DFT results

crystal	space group	system	method	result
Lu4Sb2BiAs	R3m	R3m ordering, 30% unlike pairs	r2SCAN meta-GGA	average volume per atom 27.0 A^3/atom
CdNbI4	C2/m	sheared by +0.75% between the [001] and [010] axes	HLE17	computed band gap 0.00 eV